DFT results

compound & symmetry & case & method & result \\
\hline
FeZn2 & Cmcm & - & r²SCAN & ρ 7.91 g/cc; ΔE vs. competing phases 8 meV/atom; cohesive energy E$_{c}$ 2.56 eV per atom; total DOS at the Fermi energy 0.31 per eV per atom \\
Cu$_{2}$ZnSiTeS$_{3}$ & P1, triclinic & - & HSE06+D3 & theoretical smallest direct band-gap energy E$_{g}$,dir 2.43 eV; theoretical electronic band gap E$_{g}$ with SOC included 2.37 eV; ρ 4.77 g/cc; ΔE vs. competing phases 36 meV/atom \\
monoclinic FeNbO4 & P2/c & (010) surface & r²SCAN & ionization potential (IP) 6.85 eV \\
Sc6Cu2Al & Immm & - & r2SCAN+rVV10 & theoretical bandgap energy 0.00 eV \\
Mn$_{15}$Ni$_{16}$Pd & Fm$\bar{3}$m, cubic & - & r²SCAN & ρ 7.82 g/cc; ΔE vs. competing phases 17 meV/atom; cohesive energy E$_{c}$ 4.25 eV per atom; total DOS at the Fermi energy 0.34 per eV per atom \\
Ti2VPt5 & Ibam & (101) surface & r²SCAN & E$_{vac}$ − E$_{F}$ 4.78 eV \\
ScHf3Si4 & Pmm2 & - & r2SCAN+rVV10 & ρ 8.47 g/cc; ΔE vs. competing phases 11 meV/atom; cohesive energy E$_{c}$ 6.32 eV per atom; total DOS at the Fermi energy 0.38 per eV per atom \\
Ba$_{3}$Nb$_{4}$O$_{12}$ & P4/mmm, tetragonal & - & r²SCAN & ρ 6.09 g/cc; ΔE vs. competing phases 9 meV/atom; cohesive energy E$_{c}$ 6.58 eV per atom; total DOS at the Fermi energy 0.21 per eV per atom \\
minium (Pb$_{3}$O$_{4}$) & - & - & HSE & magnetic moment per atom 0.00 μ_B/atom \\
Mg$_{2}$BN$_{2}$Cl & C2/c, monoclinic & (11$\bar{1}$) face & r²SCAN & γ$_{surf}$ 0.70 J/m^2 \\
Rh$_{3}$CuAl$_{2}$ & P4/mmm, tetragonal & - & r²SCAN & incompressibility 212 GPa \\
NiGe$_{2}$ & Fm$\bar{3}$m, cubic & - & r²SCAN & heat of formation -0.12 eV per atom \\
Sc$_{4}$Sb$_{3}$Te & Cmmm, orthorhombic & - & r²SCAN & magnetic moment per atom 0.00 μ_B/atom \\
ZnSnO$_{2}$ & C2/m, monoclinic & - & HSE & theoretical bandgap energy 2.40 eV \\
ZnHf$_{4}$N$_{3}$ & P6$_{3}$/mmc, hexagonal & dilute S dopant & r²SCAN & heat of solution of sulfur on the nitrogen sublattice -0.99 eV; N-site substitutional solution enthalpy of S at solute saturation 2.01 eV; S_N defect relaxation volume ΔV$_{rel}$ 8.4 Å³ \\
chalcopyrite LiInTe$_{2}$ & I$\bar{4}$2d, tetragonal & - & an optimally tuned hybrid (PBE-based, with a spin-orbit correction) & theoretical E$_{g}$^dir − E$_{g}$ (optimally tuned hybrid) 0.00 eV \\